Computed values

## vacant O site with 2 neighboring Hf exchanged for 2 La near the boundary between an amorphous HfO2 film and the underlying amorphous SiO2, 2.7 Å into the amorphous HfO2 from interface 1
HISS results
remark: one site in one model; includes a wider rearrangement of the stack; involves a charge at which the stack's own anions bond to each other; the same calculation in HSE06 missed its lab check
Et − Ev (+2/0), a-HfO2: 1.77 eV